Calculated properties

r2SCAN predicts that a neutral Ti vacancy (site 1 of 2) in BaSr2Ti3O9 (space group P4/mmm) (30-atom cell) (remark: doubtful: the cell's symmetry or starting geometry may have kept it from a lower structure) has a largest spin moment on one atom of 0.528 μB.
PBE gives a neutral native P interstitial (P_{i}) in In6P5As (space group C222) (24-atom cell, from the pure elements) a formation energy of 2.6 eV.